Computed values

[r2SCAN meta-GGA] ScNb2Mn3 (space group P4/mmm, No. 123), at 2 gigapascals (remark: doubtful: the run may have ended in a false, metastable or unconverged electronic or spin state): lattice parameter along the a axis = 3.092 Å, cell parameter along the c axis = 9.386 Å, density = 7.318 g/cm3, mean NN distance = 2.623 Å, shortest Nb–X distance (X in the first shell) = 2.553 Å, distance from niobium to the furthest atom in its first coordination sphere = 2.725 Å
[DFT (PBEsol)] ordered Cs0.5K0.5H (space group R3m, No. 160), constrained to the RbKH2 lattice: total (electronic + ionic) dielectric constant = 7.3